- Zr2TiS4Se2 (Cm, No. 8): r2SCAN+D3(BJ) cell parameter a 18.85 angstrom, lattice parameter b 3.631 angstrom, c lattice constant 5.908 angstrom, volumetric mass density 4.242 g/cm3, mean NN distance 2.516 angstrom, interaxial angle β in the conventional cell 90.24 °
- SbNi2GaO6 (R3): r²SCAN cell parameter a 5.100 angstrom, c lattice constant 13.65 angstrom, volumetric mass density 6.558 g/cm3, mean NN distance 1.966 angstrom